gallium dangling bond back-bonded to three nitrogen atoms near the interface of SiO₂ on polar Al₀.₂₅Ga₀.₇₅N faces, 0.6 Å into the Al0.25Ga0.75N from interface 1, the metal face, (0001), of Al0.25Ga0.75N against SiO2, total charge +1, reaction: Ga-H + H on an anion → bare Ga + H2 by HISS + transition-state theory with a kT/h prefactor (remark: one path at one site in one model; not checked against measurements) → zero-point-corrected log10 of the reverse reaction rate in s⁻¹ at 125 °C 10.0, zero-point-corrected log10 of the reverse reaction rate in s⁻¹ at 400 °C 11.4
wz-AlN:B,Y with 12.5% B and 12.5% Y as percentages of all cation sites, cell and ions relaxed to zero stress, single Al₃₆B₆Y₆N₄₈ SQS cell by r2SCAN+rVV10 → average Z*_Born(N) for directions perpendicular to c -2.64 e, mean transverse (Born) effective charge Z*T of N for displacement and polarization along c -2.77 e
4H-silicon carbide, point defect Cr_Si, k configuration on the Si sublattice, M(q = 0) = 2 μ_B, M(q = -1) = 3 μ_B by HSE06 hybrid DFT → (0/−) CTL above the VBM 2.35 eV, (0/−) CTL below the CBM 0.79 eV [expt.: SiC (4H, P63mc): defect level below the conduction band 0.74 eV (for Cr, acceptor, deep Cr3 level, DLTS), defect level below the conduction band 0.74 eV (for Cr, acceptor, Cr3 centre, DLTS and radiotracer)]
IGZO (InGaZnO₄) (P2/m), point defect Zn_In, Ga and Zn ordered in rows, charge 0, spin 1/2, on the In site with 6 O at a mean 2.19 Å, about C2h symmetry, nucleus: O with 1 Ga at 1.90 Å and 2 In at 2.16 Å, 2.82 Å from the atom with the most spin, mean of 2 alike by HSE06 hybrid DFT → ¹⁷O principal hyperfine coupling constant (smallest in magnitude) 5.51 MHz, intermediate-magnitude principal value of the ¹⁷O hyperfine tensor 5.55 MHz, principal component of A(¹⁷O) with the largest absolute value 6.23 MHz, core-polarization contribution to the ¹⁷O isotropic hyperfine coupling constant -0.49 MHz
gaseous SnH3I⁻, doublet, anion of: trihydridoiodotin by ωB97X-D3(BJ) → zero point energy (ZPE) 0.493 eV, lowest harmonic vibrational frequency 104 cm^-1, highest harmonic frequency 1806 cm^-1
methylated amorphous SiO2 (a model of SiOCH), with 2.8 Si-CH3 and 1.4 OH per nm², reaction O-[C3H9Si]* + SiH2(NEt2)2 → O-SiH2(NEt2)* + [C3H9Si]NEt2 (SiH2(NEt2)2 = bis(diethylamino)silane) at a full inhibitor layer of (dimethylamino)trimethylsilane (bound by SiMe3(NMe2) + H* → SiC3H9* + C2H7N; 0.7 per nm²), 1.45 nm² cell by ωB97M-V//r2SCAN+rVV10 (remark: not checked against measurements; one patch of a glass that a learned potential made; the slab may have a lower form) → adsorbed-product state energy with respect to the isolated reactants -0.64 eV, reaction energy including product desorption, relative to the separated reactants 0.04 eV
Ru(0001) (clean surface), surface Ru atom (bonded to H and 9 Ru, and to Si of the adsorbate; 0.1 Å above the adsorbate-free surface's top heavy atom; one of 2 alike) beside reacted SiH2(NHtBu)2 (split into C8H21N2Si (on Ru) and H (on Ru)), adsorbate coverage of 0.63 per nm² by PBEsol ΔSCF on r2SCAN+rVV10 geometries (remark: its lab check passed, but had no case like this; other products may be lower) → BE(Ru 3d5/2) relative to the Fermi edge with single-line experimental calibration 279.61 eV, ΔEB(Ru 3d5/2) relative to the substrate line -0.39 eV
surface reaction MoF₆(ads) + BH₂(ads) → MoF₅(ads) + BH₂F(ads) on Mo(110) by optB88-vdW//rev-vdW-DF2 (remark: this method puts whole depositions too far uphill; an adsorbed state has a lower form, perhaps behind a barrier) → reaction energy for separately adsorbed reactants and products -1.52 eV
amorphous ternary oxide containing indium and zinc in a mole ratio of 1 to 3, O atom (bonded to 4 Zn; 3.68 Å from the defect) at interstitial H (charge +1; as a hydroxyl; nearest metals Zn at 2.5 Å, In at 2.6 Å, Zn at 2.6 Å, Zn at 2.6 Å and Zn at 2.6 Å) by LAK on r2SCAN geometries (remark: such values missed their lab check; a learned potential made the glass) → oxygen-17 quadrupolar coupling C_Q 4.88 MHz
amorphous In-Ga-Zn oxide (In:Ga:Zn = 2:2:1), O atom (bonded to 2 In and 1 Zn; to 3 In and 1 Zn without the defect; 1.81 Å from the defect) at interstitial H (charge -1; as a hydroxyl; nearest metals In at 2.5 Å, Zn at 2.5 Å, In at 2.9 Å, Zn at 3.0 Å and In at 3.2 Å) by HSE06 on r2SCAN geometries (remark: such values missed their lab check; a learned potential made the glass; metals trap two of the electrons, and in HSE06 such forms are almost never as stable as charge +1; includes a lasting rearrangement of the glass) → oxygen-17 quadrupolar coupling C_Q -3.62 MHz
wurtzite Al₀.₆₇Sc₀.₃₃N(0001) capacitor with short-circuited Ir(110) electrodes, film: 8 cation layers, single domain, alloy ordering: zigzag minority-cation chains, electrodes: FCC Ir strained to film, interfaces: abrupt by HSE06 band edges on the r2SCAN+rVV10 line-up (remark: this method missed its lab check) → electron injection barrier at the electrode from which the polarization points away 2.16 eV, electron barrier Φe at the interface with positive bound polarization charge 1.51 eV, hole SBH at the interface on the tail side of the polarization vector 1.89 eV, Schottky barrier for holes ΦBp (P toward the contact) 2.54 eV
the gas-phase reaction Al(CH3CH(CH2)CH3)2(dmap) → AlH(CH3CH(CH2)CH3)(dmap) + CH3C(CH2)CH3, dmap: 1-dimethylamino-2-propoxide by transition-state theory on ωB97M-V//PBE0-D3(BJ) with Lindemann falloff (remark: this method missed its lab check on main-group rates) → base-10 logarithm of the reaction rate constant in s⁻¹ at 300 °C in N₂ at 100 Pa -2.9
amorphous In-Ga-Zn-O (In:Ga:Zn = 1:3:2), O atom (neighbours Ga at 1.84 Å (which has 3 O), Ga at 1.92 Å (5 O), Zn at 2.12 Å (4 O), In at 2.58 Å (6 O); 3.24 Å from the defect) at an O vacancy (charge +1; the missing O was bonded to 2 Ga and 1 Zn; nearest metals Ga at 1.9 Å, Ga at 1.9 Å, Zn at 2.8 Å, Ga at 3.2 Å and Ga at 3.3 Å) by r2SCAN meta-GGA (remark: not checked against measurements; a learned potential made the glass; this form is never the stable one in HSE06) → isotropic hyperfine interaction constant of the ¹⁷O nucleus -23.6 MHz, principal ¹⁷O hyperfine coupling constant of smallest magnitude -6.4 MHz, intermediate-magnitude principal value of the ¹⁷O hyperfine tensor -6.7 MHz, principal value of A(¹⁷O) with the largest magnitude -57.5 MHz
hexagonal lanthanum oxide, point defect v_La, charge -2, spin 1/2, about Cs symmetry, nucleus: O with 4 La at 2.36 to 2.55 Å and 1 O at 2.41 Å, part of the defect, 2.41 Å from the atom with the most spin by PBEsol on HSE06 geometries (remark: this charge is never the stable one; the state is in doubt) → isotropic part of the ¹⁷O hyperfine tensor -26.4 MHz, ¹⁷O anisotropic HFCC A_aniso (A∥ = A_iso + 2A_aniso) -47.5 MHz, quadrupolar coupling constant χ of oxygen-17 -5.38 MHz, site spin magnetisation (Voronoi-cell integration) 0.315 electrons
single Ru atom adsorbed at the B step edge (triangular microfacet) of Ni(111) by RPBE (remark: the adatom is metastable, as it's lower once it enters or rearranges the surface) → distance to the closest Ni atom at the foot of the step 2.45 Å, AIM atomic charge at the step's foot 0.00 e, unsigned Hirshfeld atomic spin moment at the foot of the step 2.13 Bohr magnetons
zinc-blende GaAs (F-43m), Zn on Ga's site, charge -1, no free-carrier scattering, 1e20 defects/cm³ by r2SCAN + T-matrix and Boltzmann transport (remark: this method missed its lab check on dopants that give free carriers; the defect's scattering is probably a little low; the change in the bonds probably reaches beyond the atoms calculated) → lattice thermal conductivity κL at room temperature for a boundary mean free path of 20 nm 6.72 W m⁻¹ K⁻¹, lattice thermal conductivity κL at room temperature for a boundary mean free path of 100 nm 15.0 W m⁻¹ K⁻¹, lattice thermal conductivity κL at room temperature for a boundary mean free path of 1000 nm 28.1 W m⁻¹ K⁻¹